PBEsol run on YScCTe [P63mc] finished: N(E) within ~0.2 eV of EF = 0.275 states/eV per atom, VRH shear modulus G = 58.45 GPa, Hill-averaged Young's modulus = 146.7 GPa, elastic tensor component C11 = 159.6 GPa, elastic tensor component C12 = 56.63 GPa, elastic tensor component C13 = 72.09 GPa
r2SCAN+D3(BJ) run on CdTe [R-3m] finished: directionally averaged hole effective mass (harmonic mean) = 0.401 m₀, VRH shear modulus G = 11.91 GPa, Hill-averaged Young's modulus = 30.46 GPa, elastic tensor component C11 = 58.78 GPa, elastic tensor component C12 = 24.62 GPa; vs experimental value: CdTe (F-43m): shear modulus = 14.2 GPa; CdTe (cubic, F-43m): Young's modulus = 36.52 GPa; CdTe (zincblende, F-43m): hole mass = 0.75 m_e (300 K)
PBEsol run on MgCu2GeTe4 [Amm2] finished: V/N = 28 Å³ per atom
r2SCAN run on Ni4AgCu [Amm2] finished: speed of sound (longitudinal, polycrystalline) = 5.044 km s⁻¹, polycrystalline shear wave velocity = 2.380 km s⁻¹, elastic Debye temperature θD = 349.8 K